Calculated properties

We ran r2SCAN0 on Lu6NO17Sc5Si (space group Cm, #8) and found that its theoretical energy band gap is 4.75 eV.
We ran HSE06 on Cl4GeRb2 (space group Pnma, #62) and found that its theoretical energy band gap is 4.65 eV.